DFT results

AlN (aluminum nitride) (P63mc), B4 structure, fully relaxed (pure) shear in the (0001)[1-100] system by r2SCAN => E_strain at shear strain γ = 21% 156.8 meV per atom, E_strain at shear strain γ = 24.5% 205.0 meV per atom, E_strain at shear strain γ = 28% 255.3 meV per atom, E_strain at shear strain γ = 31.5% 305.9 meV per atom, E_strain at shear strain γ = 35% 352.1 meV per atom
Mo (molybdenum) (Im-3m), under [111] uniaxial tensile stress by r2SCAN => elastic strain energy per atom under a tensile strain of 15% 203.2 meV per atom, elastic strain energy per atom under a tensile strain of 17.5% 261.7 meV per atom, elastic strain energy per atom under a tensile strain of 20% 325.3 meV per atom
Ir (iridium) (Fm-3m), compression ∥ [100], all other σ_ij = 0 by r2SCAN (remark: past the first instability in r2SCAN) => stored elastic energy at 10% strain in compression 235.8 meV per atom, stored elastic energy at 12% strain in compression 336.5 meV per atom, stored elastic energy at 14% strain in compression 448.5 meV per atom, stored elastic energy at 15% strain in compression 505.9 meV per atom, stored elastic energy at 16% strain in compression 561.5 meV per atom
WSi2 (tungsten disilicide) (I4/mmm), C11b crystal, shear plane (001), shear direction [110], cell otherwise free to relax by r2SCAN => E_strain at shear strain γ = 21% 359.9 meV per atom, E_strain at shear strain γ = 24.5% 466.7 meV per atom, E_strain at shear strain γ = 28% 578.5 meV per atom, E_strain at shear strain γ = 29.8% 633.2 meV per atom
Si (silicon) (Fd-3m), ordered alloy with Bi substituting for 1 of 16 Si atoms, cell formula Si15Bi, SG F-43m, charge 0, shear plane (111), shear direction [11-2], other σ_ij = 0 by r2SCAN => E_strain at shear strain γ = 1.4% 0.5 meV per atom, E_strain at shear strain γ = 3.5% 2.9 meV per atom, E_strain at shear strain γ = 7% 10.7 meV per atom, E_strain at shear strain γ = 10.5% 22.6 meV per atom, E_strain at shear strain γ = 14% 38.9 meV per atom, E_strain at shear strain γ = 17.5% 60.2 meV per atom
W (Im-3m), in shear on (112) along [11-1], other stresses relaxed by r2SCAN (remark: past the first instability in r2SCAN) => E_strain at shear strain γ = 31.5% 550.2 meV per atom, E_strain at shear strain γ = 35% 647.5 meV per atom, E_strain at shear strain γ = 38.5% 746.9 meV per atom, E_strain at shear strain γ = 42% 845.8 meV per atom
Cu (copper) (Fm-3m), under [111] uniaxial tensile stress by r2SCAN (remark: past the first instability in r2SCAN) => elastic strain energy per atom under a tensile strain of 22.5% 252.6 meV per atom, elastic strain energy per atom under a tensile strain of 25% 292.8 meV per atom, elastic strain energy per atom under a tensile strain of 27.5% 331.9 meV per atom
SiC (P63mc), 4H polytype, in tension along [0001], other stresses relaxed by r2SCAN => elastic strain energy per atom under a tensile strain of 1% 1.8 meV per atom, elastic strain energy per atom under a tensile strain of 2.5% 11.0 meV per atom, elastic strain energy per atom under a tensile strain of 5% 42.3 meV per atom, elastic strain energy per atom under a tensile strain of 7.5% 90.7 meV per atom, elastic strain energy per atom under a tensile strain of 10% 152.8 meV per atom, elastic strain energy per atom under a tensile strain of 12.5% 224.4 meV per atom